the lanthanum magnesium tin sulfide La₆MgSn₂S₁₄ (P3) was studied in DFT (r2SCAN), where its elastic constant (C11) equals 102 GPa, its elastic constant (C12) equals 35.5 GPa, its elastic constant (C13) equals 48.1 GPa, its elastic constant (C33) equals 71.3 GPa, its elastic constant (C44) equals 36.2 GPa and its elastic constant (C14) equals -2.8 GPa. Within DFT (r2SCAN), Zn₄B₆O₁₂S (I4̄3m) is found to have an elastic constant (C11) of 298 GPa, an elastic constant (C12) of 139 GPa and an elastic constant (C44) of 99.3 GPa. AgScCr2O8 (I-4m2) was studied in DFT (r2SCAN), where its elastic constant (C11) equals 181 GPa, its elastic constant (C12) equals 46.2 GPa, its elastic constant (C13) equals 87.1 GPa, its elastic constant (C33) equals 227 GPa, its elastic constant (C44) equals 24.9 GPa and its elastic constant (C66) equals 13.6 GPa. hafnium zirconate (HfZrO₄) (P4̄m2) was studied in DFT (r2SCAN), where its elastic constant (C11) equals 385 GPa, its elastic constant (C12) equals 238 GPa, its elastic constant (C13) equals 66.8 GPa, its elastic constant (C33) equals 307 GPa, its elastic constant (C44) equals 17.6 GPa and its elastic constant (C66) equals 178 GPa. Within r2SCAN+rVV10 and r2SCAN, the magnesium cadmium telluride MgCdTe₂ (Amm2) is found to have an elastic constant (C11) of 55.2 GPa, an elastic constant (C12) of 13.0 GPa, an elastic constant (C13) of 21.9 GPa, an elastic constant (C22) of 34.6 GPa, an elastic constant (C23) of 16.5 GPa and an elastic constant (C33) of 27.3 GPa. Within DFT (r2SCAN), yttrium oxyborate (Y₃BO₆) (Cmc2₁) is found to have an elastic constant (C44) of 66.7 GPa, an elastic constant (C55) of 66.4 GPa and an elastic constant (C66) of 52.3 GPa. CuFeP2O7 (P1) was studied in PBEsol+U, where its elastic constant (C11) equals 222 GPa, its elastic constant (C12) equals 82.1 GPa, its elastic constant (C13) equals 100 GPa, its elastic constant (C22) equals 209 GPa, its elastic constant (C23) equals 123 GPa and its elastic constant (C33) equals 219 GPa. Within DFT (r2SCAN), ullmannite-type IrSbSe (P213) is found to have an elastic constant (C11) of 293 GPa, an elastic constant (C12) of 67.9 GPa and an elastic constant (C44) of 77.6 GPa. SbP₃O₉ (Cc) was studied in DFT (r2SCAN), where its elastic constant (C44) equals 20.2 GPa, its elastic constant (C55) equals 32.2 GPa, its elastic constant (C66) equals 19.8 GPa, its elastic constant (C15) equals -5.3 GPa, its elastic constant (C25) equals 10.9 GPa and its elastic constant (C35) equals 10.2 GPa. ZnTiSiO₅ (Cc) was studied in DFT (r2SCAN), where its elastic constant (C44) equals 53.2 GPa, its elastic constant (C55) equals 69.8 GPa, its elastic constant (C66) equals 83.1 GPa, its elastic constant (C15) equals 16.0 GPa, its elastic constant (C25) equals -8.2 GPa and its elastic constant (C35) equals -10.0 GPa. Within r2SCAN+U and HSE06, VSbO4 (I41md) is found to have an elastic constant (C11) of 464 GPa, an elastic constant (C12) of 15.3 GPa, an elastic constant (C13) of 143 GPa, an elastic constant (C33) of 442 GPa, an elastic constant (C44) of 105 GPa and an elastic constant (C66) of 48.4 GPa. the barium hafnium titanium oxide Ba₂HfTiO₆ (P4mm) was studied in DFT (r2SCAN), where its elastic constant (C11) equals 320 GPa, its elastic constant (C12) equals 94.4 GPa, its elastic constant (C13) equals 87.0 GPa, its elastic constant (C33) equals 230 GPa, its elastic constant (C44) equals 103 GPa and its elastic constant (C66) equals 102 GPa.